monoclinic tantalum manganese germanide TaMnGe₄ (space group C2/m) was studied in DFT (PBE), where its magnetic moment equals 0.2 μB per atom. Within DFT (PBEsol), hexagonal Ni-Pt compound NiPt (space group P6̄m2) is found to have a magnetic moment of 0.5 μB per atom. When NiPt (disordered, Fm-3m) is measured, the saturation moment per atom is 0.25 μB (disordered, vibrating sample magnetometer). The (001) surface of monoclinic Co-Cu compound Co₂Cu (space group P2/m) (t_film = 12.1 Å) was studied in DFT (PBEsol), where its magnetic moment equals 1.1 μB per atom. HfTaTi2O8 (space group Cmm2) was studied in HSE06 hybrid DFT, where its magnetic moment equals 0.1 μB per atom. The (101̄0) surface of L11 NiCu (space group R3̄m) (t_film = 5.7 Å) was studied in DFT (PBEsol) (remark: doubtful), where its magnetic moment equals 0.2 μB per atom. A (100)-oriented slab of Fe-Co-Ni compound FeCoNi (~12 Å slab cut parallel to {0001} of the hexagonal parent structure, with Pt occupying the outermost Co sites) was studied in DFT (PBE), where its magnetic moment equals 1.3 μB per atom. Within DFT (PBEsol), orthorhombic cobalt arsenide Co₂As (space group Pnma) is found to have a magnetic moment of 0.1 μB per atom. Within PBE+U, orthorhombic niobium vanadium oxide NbV₃O₈ (space group C222) is found to have a magnetic moment of 0.3 μB per atom. A 2D sheet of pyrochroite H₂MnO₂ (space group P3̄m1) (1-layer-thick film) was studied in HSE06 hybrid DFT (remark: not the ground state), where its magnetic moment equals 1.0 μB per atom. Within DFT (PBEsol), the (112̄0) surface of hexagonal Co-Ag compound CoAg (space group P6̄m2) (t_film = 4.0 Å) is found to have a magnetic moment of 0.9 μB per atom. Within rev-vdW-DF2, a 2D sheet of tetragonal FeTe (space group P4/nmm) (number of layers: 2) is found to have a magnetic moment of 1.0 μB per atom. Within DFT (PBEsol), the (110) surface of tetragonal lithium vanadium fluoride LiVF₄ (space group I4₁/a) (t_film = 3.4 Å) is found to have a magnetic moment of 0.3 μB per atom.